Calculated properties

Crystal & Symmetry & System & Method & Remark & Substitution energy E$_{sub}$ [eV] \\
\hline
ζ-Cu$_{10}$Sn$_3$ & P6$_3$/m & Al atom occupying a Sn lattice site (Al$_{\mathrm{Sn}}$), 1 in 6 & PET-MAD-S 1.6 (machine-learned potential) & - & -0.8 \\
lanthanum oxide (La$_2$O) & P4/mmm & P atom occupying an O lattice site (P$_{\mathrm{O}}$), 1 in 8 & r2SCAN & - & 3.4 \\
CrB-type zirconium monosilicide & - & Hf atom occupying a Zr lattice site (Hf$_{\mathrm{Zr}}$), 1 in 12 & HSE06 & - & 0.3 \\
intermetallic Ag$_{17}$Cu$_3$ & P1 & Cd atom occupying an Ag lattice site (Cd$_{\mathrm{Ag}}$) (site 13 of 17), 1 in 34 & LDA & doubtful: it includes the strain energy of another functional's geometry & -0.3 \\
intermetallic BaAuSn$_3$ & I4mm & Cd atom occupying an Au lattice site (Cd$_{\mathrm{Au}}$), 1 in 5 & rev-vdW-DF2 & doubtful: it includes the strain energy of another functional's geometry & 0.7 \\
intermetallic CeNi$_2$Al$_3$ & P6/mmm & Lu atom occupying a Ce lattice site (Lu$_{\mathrm{Ce}}$), 1 in 6 & MS1 & doubtful: it includes the strain energy of another functional's geometry & -0.1 \\
intermetallic SrLa$_5$Au$_6$ & C2/m & Ga atom occupying an Au lattice site (Ga$_{\mathrm{Au}}$) (next to 6 Au, 6 La and 2 Sr), 1 in 18 & r2SCAN+rVV10 & doubtful & 0.4 \\
strontium gold silicide (SrAu$_3$Si$_2$) & P$\bar{1}$ & Ga atom occupying a Si lattice site (Ga$_{\mathrm{Si}}$) (6-fold site), 1 in 8 & r2SCAN & - & -0.4 \\
NiTiO3 & R3c & Sb substituting for Ni, 1 in 8 & HSE06 & not the ground state & 4.1 \\
wolframite-type magnesium molybdate & - & Bi atom occupying a Mo lattice site (Bi$_{\mathrm{Mo}}$), 1 in 4 & PBEsol & - & 6.9 \\
C15 NbCr$_2$ & - & Pb atom occupying a Nb lattice site (Pb$_{\mathrm{Nb}}$), 1 in 8 & GAM & - & 1.9 \\
Mg$_3$Cd$_3$S$_2$Te$_4$ & P1 & P atom occupying a S lattice site (P$_{\mathrm{S}}$) (next to 2 Cd and 2 Mg), 1 in 6 & r2SCAN & - & 2.6 \\